First-principles data

r²SCAN run on Li3Ag2F4 (P3m1), (11-21) surface finished: surface energy = 0.6 J/m²
r2SCAN+rVV10, without spin-orbit coupling, averaged at 300 K, over all directions run on hexagonal RbNbS2 (P63/mmc) finished: mean hole mass = 0.49 mₑ
r2SCAN+rVV10 run on orthorhombic MgSnN2 (Pmc21) finished: formation energy = -0.6 eV per atom
Boltzmann equation in PET-MAD, on a structure that the potential relaxed and DFT didn't run on monoclinic Sc2HfS5 (C2/m), temperature: 300 finished: mean lattice thermal conductivity at 300 K by the Boltzmann equation in a learned potential = 5.38 W/(m K), lattice thermal conductivity in its best direction at 300 K by the Boltzmann equation in a learned potential = 7.62 W/(m K), lattice thermal conductivity in its worst direction at 300 K by the Boltzmann equation in a learned potential = 3.14 W/(m K), ratio of the best direction's lattice thermal conductivity to the worst's at 300 K by the Boltzmann equation in a learned potential = 2.43, mean lattice thermal conductivity with one isotope of each element at 300 K by the Boltzmann equation in a learned potential = 5.41 W/(m K), mean width of the phonons, as a share of their frequency, at 300 K by the Boltzmann equation in a learned potential = 1.80 %